Simulation summary

At the r2SCAN level, Fe4MgY (No. 216) shows a zz component of the Y electric-field-gradient tensor in its principal axis system of 0.00 ×10²¹ V/m², a zz component of the Mg electric-field-gradient tensor in its principal axis system of 0.00 ×10²¹ V/m², a zz component of the Fe electric-field-gradient tensor in its principal axis system of -7.62 ×10²¹ V/m² and an EFG asymmetry parameter η at the Fe site of 0.00.
According to r2SCAN, TlC3H2Se (No. 2) has a shear elastic modulus of 8.2 GPa, an elastic modulus of 21.3 GPa, a ν of 0.29, a D_calc of 4.84 g/cc, an incompressibility K of 15.6 GPa and an elastic anisotropy (universal index) of 2.1.
According to r2SCAN, CoLa3Sr (No. 65) has an Im ε_inter at ħω = 3 eV of 9.6 and an Im ε_inter at ħω = 5 eV of 2.6.
At the r2SCAN level, ClF4Ge2 (No. 1) shows an E_form of -2.03 eV atom⁻¹.
According to r2SCAN, ordered K1.5Na0.5ZnF4 (No. 164) has an electron effective mass in the ab plane of 0.63 m₀ and an effective mass of electrons along the crystallographic c axis of 0.66 m₀.
At the r2SCAN level, NbS (No. 187) shows a Nb 4d orbital occupancy per atom of 4.4, a niobium 4d band centre (filled states only, Fermi level at zero) of -3.65 eV, a S 3p orbital occupancy per atom of 4.3 and a sulfur 3p band centre (filled states only, Fermi level at zero) of -6.41 eV.
According to r2SCAN, Co2In7La3 (No. 65) has a zz component of the Co electric-field-gradient tensor in its principal axis system of -3.72 ×10²¹ V/m², an EFG asymmetry parameter η at the Co site of 0.74, an abs(CQ) for Co of 37.8 MHz and a highest-frequency Co NQR line of 7.63 MHz.
According to r2SCAN, Co2Sc (No. 194) has a local magnetic moment on Sc of -0.39 μB.
According to r2SCAN+rVV10, C16H16Cl2N4 (No. 2) has an E_above_hull of 271 meV atom⁻¹, a cohesive energy per atom of 4.85 eV atom⁻¹ and a D_calc of 1.43 g/cc.
At the r2SCAN level, Ge3La5P (No. 193) shows a real part of the dielectric function at 633 nm of 11 and an optical dielectric constant (imaginary part, 633 nm) of 15.
According to r2SCAN, Nb2V3Si (P63/mmc) has an Im ε_inter at ħω = 0.5 eV of 96, an Im ε_inter at ħω = 0.75 eV of 59, an Im ε_inter at ħω = 1 eV of 47, an Im ε_inter at ħω = 1.25 eV of 42, an Im ε_inter at ħω = 1.5 eV of 37 and an Im ε_inter at ħω = 2 eV of 29.
At the r2SCAN+rVV10 level, Cl4CsK2Tl (No. 10) shows an E_above_hull of 32 meV atom⁻¹, a cohesive energy per atom of 3.28 eV atom⁻¹, a D_calc of 3.47 g/cc and a formation enthalpy with spin-orbit coupling of -1.979 eV atom⁻¹.